Calculated properties

The recoil ejection of Hf from the surface of reconstructed clean m-HfO$_{2}$(001) surface, subsequently with O exchanged for 2 Br (0.9 per nm²) (surface-normal outward recoil, Hf with 5 Hf-O / 1 Hf-Br bonds to the surface, 1.92 Å below the topmost atom, lateral cell 1.06 nm², 0 K) was studied in RPBE on r²SCAN geometries (remark: not checked against measurements), where its single-point removal energy of neutral Hf with no geometry optimization equals 21.34 eV.